Q: What does r2SCAN+U give for Mg1 O6 V3 (P1)?
A: The E_form is -2.54 eV atom⁻¹.

Task: estimate the r²SCAN result for Li2AlHO2 (P-3m1).
Answer: net spin moment 0.00 μB per atom

Q: What does r2SCAN+rVV10 give for MnSn4O4(PO4)5 (P1)?
A: The E_form is -2.04 eV atom⁻¹.

Task: estimate the HSE06 result for Ga9 Li7 S16 (P1).
Answer: calculated lowest direct bandgap 2.69 eV and calculated electronic band gap Eg with SOC included 2.36 eV